Calculated properties

transition-state theory on HSE06-D3(BJ)//r2SCAN+rVV10 run on OH-terminated amorphous SiO₂ (4.1 OH nm⁻²), etch step (*O)2SiCl2 + HF(g) → (*O)SiCl2F + *OH (HF breaking the Si-O back bond; once the site has reacted with 1 HCl), at the Si that starts bonded to O at 1.60, O at 1.61, Cl at 2.02 and Cl at 2.04 Å, whose 1.61 Å bond breaks, 1.45 nm² cell (remark: r2SCAN+rVV10 missed its lab check on barriers; one patch of a glass that a learned potential made; one site of one small amorphous model; the surface is metastable, as it has a lower form) finished: log₁₀ of the barrier-crossing rate (s⁻¹ per free site) from the gas phase at 25 °C and 1 Torr = -12.4, log₁₀ of the barrier-crossing rate (s⁻¹ per free site) from the gas phase at 250 °C and 1 Torr = -6.2, log₁₀ of the barrier-crossing rate (s⁻¹ per free site) from the gas phase at 600 °C and 1 Torr = -2.7, log10 of the rate constant in s⁻¹ for passage from the adsorbed state through the TS at 25 °C = -12.3, log10 of the rate constant in s⁻¹ for passage from the adsorbed state through the TS at 250 °C = -1.9, log10 of the rate constant in s⁻¹ for passage from the adsorbed state through the TS at 600 °C = 3.7
transition-state theory on ωB97M-V//r2SCAN+rVV10 with a CCSD(T) cluster correction run on Si(111) terminated with one H per outermost Si atom, etch step (*Si)Si(OH)3 + HF(g) → *SiH + SiF(OH)3(g) (HF breaking the last Si-Si back bond; once the site has reacted with 2 H2O), 1.15 nm² cell (remark: r2SCAN+rVV10 missed its lab check on barriers) finished: log10 r (r in s⁻¹ per free site) from the gas phase at 1 Torr, 25 °C = -21.1, log10 r (r in s⁻¹ per free site) from the gas phase at 1 Torr, 250 °C = -11.1, log10 r (r in s⁻¹ per free site) from the gas phase at 1 Torr, 600 °C = -5.6, lg(k/s⁻¹) at 25 °C, reactant already adsorbed = -18.1, lg(k/s⁻¹) at 250 °C, reactant already adsorbed = -5.1, lg(k/s⁻¹) at 600 °C, reactant already adsorbed = 1.8
transition-state theory on rev-vdW-DF2//r2SCAN+rVV10 run on otherwise hydrogen-terminated Si(001) 2x1 surface, reaction SiH2Cl2(g) → SiH2Cl* + Cl* (dissociative adsorption; SiH2Cl goes to the Ge atom and Cl to the Si atom) at the two atoms of one dimer (bare Si and bare Ge), 2.36 nm² cell (remark: r2SCAN+rVV10 missed its lab check on barriers) finished: log10 r (r in s⁻¹ per free site), from the gas phase at 1 Torr and 400 °C = 2.2, log10 r (r in s⁻¹ per free site), from the gas phase at 1 Torr and 600 °C = 2.0, log10 r (r in s⁻¹ per free site), from the gas phase at 1 Torr and 800 °C = 1.9, log10 r (r in s⁻¹ per free site), from the gas phase at 1 Torr and 1000 °C = 1.9, common logarithm of the rate constant in s⁻¹ for the adsorbed reactant to cross the barrier at 400 °C = 10.5, common logarithm of the rate constant in s⁻¹ for the adsorbed reactant to cross the barrier at 600 °C = 10.8
transition-state theory on rev-vdW-DF2//r2SCAN+rVV10 run on β-Si3N4(0001) with 6.0 NH2 and 6.0 NH per nm², reaction N-WF5* + NH3 → N-WF4(NH2)* + HF (co-reactant's ligand exchange; following N-H* + WF6 → N-WF5* + HF; the grafted W is bonded to one N of the surface; one surface proton has also moved), 1.50 nm² cell (remark: r2SCAN+rVV10 missed its lab check on barriers; the products lie above the transition state) finished: log10 r (r in s⁻¹ per free site), from the gas phase at 1 Torr and 100 °C = -5.2, log10 r (r in s⁻¹ per free site), from the gas phase at 1 Torr and 200 °C = -3.9, log10 r (r in s⁻¹ per free site), from the gas phase at 1 Torr and 300 °C = -3.1, log10 r (r in s⁻¹ per free site), from the gas phase at 1 Torr and 400 °C = -2.5, common logarithm of the rate constant in s⁻¹ for the adsorbed reactant to cross the barrier at 100 °C = 0.6, common logarithm of the rate constant in s⁻¹ for the adsorbed reactant to cross the barrier at 200 °C = 2.7